Calculated properties

Zr2GeSiO8 (space group I-4), -1% biaxial strain in the (001) plane; PBEsol; elastic strain energy: 3.095 meV per atom; average in-plane normal stress (+ tensile, − compressive): -4.939 GPa
BaSi (barium monosilicide) (space group Cmcm), -1.5% biaxial strain in the (001) plane; PBEsol; elastic strain energy: 3.328 meV per atom; average in-plane normal stress (+ tensile, − compressive): -1.250 GPa
Ca₃CdO₄ (space group Cmmm), -1% uniaxial strain along [100]; PET-OMAD-S (machine-learned potential); elastic strain energy: 0.670 meV per atom; applied uniaxial stress (σ > 0 for tension): -1.621 GPa
Pt3SeS5, sheet, +1.5% biaxial strain in its plane; PBE; elastic strain energy: 5.287 meV per atom; average in-plane stress (tensile positive): 1.540 N/m
vacancy-ordered double perovskite cesium hexachloroplumbate(IV), +2.25% uniaxial strain along [111], other dimensions held; RPBE; elastic strain energy: 1.172 meV per atom; applied uniaxial stress (σ > 0 for tension): 0.446 GPa
NiCr₂Se₄ (space group Fd3̄m), +1.5% uniaxial strain along [001], other dimensions held; MACE-MPA-0 (machine-learned potential); elastic strain energy: 1.589 meV per atom; applied uniaxial stress (σ > 0 for tension): 1.737 GPa
Cu2InAlO4 (space group C2/m), -1% biaxial strain in the (001) plane; RPBE; elastic strain energy: 1.997 meV per atom; average in-plane normal stress (+ tensile, − compressive): -2.544 GPa
Hf₅TaN₆ (space group Amm2), -1.6% biaxial strain in the (001) plane; PBE (remark: doubtful); elastic strain energy: 11.70 meV per atom
Cs₂Zn₃ZrF₁₂ (space group R3̄m), +3.6% biaxial strain in the (0001) plane; r2SCAN; elastic strain energy: 12.55 meV per atom; average in-plane normal stress (+ tensile, − compressive): 3.389 GPa
Ta₂NS (space group Amm2), +1.2% uniaxial strain along [010]; PET-OMAD-S (machine-learned potential); elastic strain energy: 1.214 meV per atom; applied uniaxial stress (σ > 0 for tension): 2.463 GPa
ZrV5CN5 (space group P3m1), -1% biaxial strain in the (0001) plane; GFN1-xTB (tight binding) (remark: doubtful: it relaxed to a cell whose proportions differ from the given one's by over 8%); elastic strain energy: 1.214 meV per atom; average in-plane normal stress (+ tensile, − compressive): -4.436 GPa
CoAg2Cu (space group Ama2), +2% uniaxial strain along [010]; EAM (force field); elastic strain energy: 1.839 meV per atom; applied uniaxial stress (σ > 0 for tension): 1.979 GPa
2H-gallium phosphide, +2.4% uniaxial strain along [11-20], other dimensions held; PET-OMAD-S (machine-learned potential); elastic strain energy: 4.895 meV per atom; applied uniaxial stress (σ > 0 for tension): 3.206 GPa
Li₂TaAsO₆ (space group R3), +2.4% biaxial strain in the (0001) plane, other dimensions held; PBE; elastic strain energy: 11.05 meV per atom; average in-plane normal stress (+ tensile, − compressive): 7.084 GPa
Ir₂PtPdSi₄ (space group Pm), +1.6% biaxial strain in the (001) plane; PET-MAD-S 1.6 (machine-learned potential); elastic strain energy: 7.204 meV per atom; average in-plane normal stress (+ tensile, − compressive): 4.812 GPa
Fe₅Co₄Pd (space group P4/mmm), +1% biaxial strain in the (001) plane; PET-OMat-S (machine-learned potential); elastic strain energy: 0.951 meV per atom; average in-plane normal stress (+ tensile, − compressive): 1.235 GPa
ordered Si₀.₅Ge₀.₅ (space group P6̄m2), +1.6% biaxial strain in the (10-10) plane; Tersoff (force field); elastic strain energy: 6.055 meV per atom; average in-plane normal stress (+ tensile, − compressive): 2.788 GPa
WN (tungsten mononitride) (space group P6₃mc), +4.5% shear strain between [0001] and [1-100]; PET-OMAD-S (machine-learned potential); elastic strain energy: 7.003 meV per atom; σ_shear: 4.179 GPa
HfOsSi (space group P-62m), -2.4% uniaxial strain along [11-20]; PET-OMAD-S (machine-learned potential); elastic strain energy: 8.567 meV per atom; applied uniaxial stress (σ > 0 for tension): -7.463 GPa
ordered Ge₀.₇₅Si₀.₂₅ (space group P3m1), +3.6% shear strain between [1-100] and [0001]; PBE; elastic strain energy: 3.657 meV per atom; σ_shear: 1.426 GPa
MgZnO2 (space group P-4m2), +2.4% biaxial strain in the (001) plane, other dimensions held; MACE-MPA-0 (machine-learned potential); elastic strain energy: 10.82 meV per atom; average in-plane normal stress (+ tensile, − compressive): 5.514 GPa
ordered InP₀.₅As₀.₅ (space group R3m), +3% uniaxial strain along [11-20], other dimensions held; PBEsol; elastic strain energy: 7.516 meV per atom; applied uniaxial stress (σ > 0 for tension): 2.955 GPa
SrHfTa₂O₈ (space group Cm), +1.5% biaxial strain in the (001) plane, other dimensions held; PBEsol; elastic strain energy: 4.122 meV per atom; average in-plane normal stress (+ tensile, − compressive): 3.490 GPa
AgNa4Cl5 (space group Immm), -4.5% biaxial strain in the (001) plane; CHGNet 0.3.0 (machine-learned potential); elastic strain energy: 8.873 meV per atom; average in-plane normal stress (+ tensile, − compressive): -1.484 GPa